DFT results

| compound | theory | hydrostatic bulk modulus [GPa] |
|---|---|---|
| AlB2-type chromium diboride | r2SCAN, under hydrostatic pressure | 222 |